Q: What does RPBE//rev-vdW-DF2 give for the Cl-transfer step from adsorbed MoOCl₃ to the Mo(110) surface, MoOCl₃* → MoOCl₂* + Cl* (remark: it probably has a faster way to split)?
A: The activation barrier relative to the adsorbed reactant is 0.17 eV and the transition-state energy relative to the gas-phase reactant is -3.01 eV.